Calculated properties

DFT (r2SCAN) predicts that trigonal Ga₂In₄AsSb₅ (P3m1) has a lattice constant a of 4.471 Å and a lattice constant c of 22.19 Å.
hybrid DFT (HSE06) gives orthorhombic AuTlThSe₃ (Cmcm) a median energy of the optical transitions of 4.782 eV.
DFT-PBEsol predicts that Co4InS8 (F-43m) (remark: without LO-TO splitting) has a highest zone-center phonon frequency of 428 cm-1.
DFT-PBEsol gives the (010) surface of WPt3Ni (C2/c) (13.7 Å film) a work function of 5.35 eV.